DFT results

PdRuGe2 (P21) | DFT-r2SCAN (remark: doubtful: it includes the strain energy of another functional's geometry) | E_form: -0.28 eV per atom
Ti3CN2 (010) (C2/c), 13.5 Å film | DFT-PBE | WF: 3.29 eV
Mg3Pd (111) (Pm-3m), 4.8 Å film | DFT-PBEsol | mean NN distance: 2.717 Å | separation of the film's two opposite outermost atomic planes: 2.624 Å | minimum atomic pair distance r_min: 2.717 Å
ordered InAs0.5Sb0.5 (R3m), neutral In vacancy (V_In) (next to 3 As and 1 Sb), 32-atom cell, from the pure elements | DFT-PBE (remark: doubtful: it includes the strain energy of another functional's geometry) | formation energy E_f: 2.09 eV
PtSn2SSe5 (Cm) | rev-vdW-DF2 | E_form: -0.37 eV per atom
HfSTe (P3m1), Bi substituting for Te, 1 in 9 | PBE+D3(BJ) | substitution energy E_sub: 1.36 eV
Sn2HfS6 (R-3) | PET-OMat-S+D3(BJ) (machine-learned potential) | second-order elastic constant C44: 11.99 GPa | polycrystalline Poisson's ratio ν (Hill average): 0.260
inverse spinel MgGa2O4 (Imma), Ti substituting for Ga (6-fold site), 1 in 8 | DFT-PBEsol | a: 5.868 Å | unit-cell parameter b: 5.924 Å | c-axis length: 8.292 Å | average distance from the impurity site to the 6 nearest atoms: 2.018 Å | ΔV_atom/V_atom: 1.274 %